{"compound": "antiperovskite InLa3O", "space_group": "Pm-3m", "method": "PBE", "formation enthalpy [eV atom⁻¹]": -1.42}
{"compound": "triclinic SnLaPbF7", "space_group": "P1", "system": "spin-restricted", "method": "r2SCAN", "theoretical Eg (direct) [eV]": 3.87}
{"compound": "SiC: 4H-SiC with 1 C, 1 N and 1 O added, and 2 Si removed, structure 4d6391", "method": "Our DFT code (PBEsol)", "energy relative to the starting structure [eV]": -0.54}
{"compound": "FeCoP4", "space_group": "P21/c", "method": "r2SCAN", "formation enthalpy [eV atom⁻¹]": -0.46}
{"compound": "orthorhombic SrBaH4", "space_group": "Pmc2_1", "method": "rev-vdW-DF2", "volumetric mass density [g/cm³]": 3.88, "ΔE vs. competing phases [meV/atom]": 8}
{"compound": "trigonal Na2B3N3S (0001)", "space_group": "P321", "method": "r2SCAN+rVV10", "semilocal ionization energy [eV]": 3.58, "electron affinity χ from a semilocal functional [eV]": 1.02}
{"compound": "hexagonal Zr2HfO3", "space_group": "P-62m", "method": "r2SCAN", "volumetric mass density [g/cm³]": 8.86, "cohesive energy (E_coh) [eV atom⁻¹]": 7.26, "N(EF) [per eV per atom]": 0.03}
{"compound": "tetragonal SnLaTe3", "space_group": "P4/nmm", "method": "r2SCAN+rVV10", "volumetric mass density [g/cm³]": 6.65, "cohesive energy (E_coh) [eV atom⁻¹]": 4.11, "N(EF) [per eV per atom]": 0.176}
{"compound": "InP-on-InAs stack (InAs strain −0.65%, cation-first sequence)", "method": "VASP (PBE)", "remark": "positive if it keeps its carrier in the second material", "valence-band lineup [eV]": 0.236, "ΔECB [eV]": 0.512}
{"compound": "monoclinic RhK3Br6", "space_group": "P2_1/c", "method": "r2SCAN", "volume [Å³ per atom]": 32.4}
{"compound": "ThGa", "space_group": "I41/amd", "method": "PBE", "magnetization M [μ_B/atom]": 0.00}
{"compound": "hexagonal AlCsSiO4", "space_group": "P6_3", "method": "r2SCAN", "volumetric mass density [g/cm³]": 3.69, "ΔE vs. competing phases [meV/atom]": 23, "cohesive energy (E_coh) [eV atom⁻¹]": 5.90}
{"compound": "C40 CrSi2", "space_group": "P6222", "system": "(11-21) surface, no spin", "method": "r2SCAN", "surface energy γ [J m⁻²]": 2.16}
{"compound": "tetragonal BeTlPS4", "space_group": "I-4", "method": "r2SCAN+rVV10", "magnetization M [μ_B/atom]": 0.00}
{"compound": "Na3H(OH)2", "space_group": "C2/m", "method": "HSE06", "theoretical Eg (direct) [eV]": 5.73}
{"compound": "CdI2-type GeI2", "space_group": "P-3m1", "method": "optB86b-vdW", "magnetization M [μ_B/atom]": 0.00}
{"compound": "K4CdAs2", "space_group": "R-3m", "method": "r2SCAN", "volumetric mass density [g/cm³]": 2.58, "ΔE vs. competing phases [meV/atom]": -49, "cohesive energy (E_coh) [eV atom⁻¹]": 2.01}
{"compound": "ZrN metal gate on 1.8 nm of HfO2 over 0.7 nm of SiO2 with 2 zirconium atom(s) in the capping plane and with 3 oxygen-plane and 4 contact-plane sites vacant", "method": "PBE", "work of separation W_sep [J m⁻²]": 8.71}
{"compound": "Sc2CBr2", "space_group": "P3m1", "method": "r2SCAN+rVV10", "theoretical band gap [eV]": 1.13}
{"compound": "CdGe2I6", "space_group": "P-31m", "method": "r2SCAN+D4", "magnetization M [μ_B/atom]": 0.00}
{"compound": "BP with 35% BAs, doped with 10^17.45 cm⁻³ Si, grown at 700 °C with anion share 0 and 10^−1 bar of hydrogen, annealed at 600 °C", "method": "VASP (PBEsol with hybrid band edges)", "log₁₀ of the valence-band hole concentration in cm⁻³": 17.33, "acceptor level measured from the valence-band edge [eV]": 0.0698, "log10 of the compensating charge density in cm⁻³": 14.1, "thermodynamic supersaturation [eV]": -0.161}
{"compound": "rhombohedral LiSiBO4", "space_group": "R3", "method": "r2SCAN", "static εr": 5.9}
{"compound": "Y2NiCu", "space_group": "Fm-3m", "system": "(331) surface, no spin", "method": "r2SCAN", "surface energy γ [J m⁻²]": 1.25}
{"compound": "trigonal HfTlSe2", "space_group": "P-3m1", "method": "r2SCAN+rVV10", "formation enthalpy [eV atom⁻¹]": -1.16}
{"compound": "cubic AcCoO3", "space_group": "Pm-3m", "method": "r2SCAN", "B0 [GPa]": 171}
{"compound": "tetragonal CaCs2H2F2", "space_group": "I4/mmm", "method": "r2SCAN+rVV10", "magnetization M [μ_B/atom]": 0.00}
{"compound": "tetragonal Ca3SrO4", "space_group": "I4/mmm", "method": "r2SCAN", "volume [Å³ per atom]": 14.7}
{"compound": "GaNbTe", "space_group": "P4/nmm", "method": "r2SCAN", "volumetric mass density [g/cm³]": 7.44, "ΔE vs. competing phases [meV/atom]": 101, "cohesive energy (E_coh) [eV atom⁻¹]": 4.24, "N(EF) [per eV per atom]": 0.38}
{"compound": "magnesium-doped CuScO2 with a dopant concentration of 10^19.98 cm⁻³, annealed at 350 °C after growth at 350 °C, an anion share of 0.7, a copper share of 1 and a hydrogen partial pressure of 10^−0.5 bar", "method": "HSE06 with PBEsol spin-orbit and vibrational shifts", "remark": "hydrogen from H2 or its compound with the anion, whichever gives it the lower chemical potential", "acceptor level measured from the valence-band edge [eV]": 0.256}
{"compound": "K3Na(SO4)2", "space_group": "P-3m1", "method": "r2SCAN", "volumetric mass density [g/cm³]": 2.73, "ΔE vs. competing phases [meV/atom]": -4, "cohesive energy (E_coh) [eV atom⁻¹]": 4.34, "observed": "density = 2.7 g/cm³ (glaserite (aphthitalite))"}
{"compound": "rhombohedral Al4TbSr", "space_group": "R-3m", "method": "BEEF-vdW", "volume [Å³ per atom]": 21.7}
{"compound": "GaAs with 17% AlAs, doped with 10^20.65 cm⁻³ Be, grown at 900 °C with anion share 0.7", "method": "VASP (PBEsol with hybrid band edges)", "thermodynamic supersaturation [eV]": 0.0431}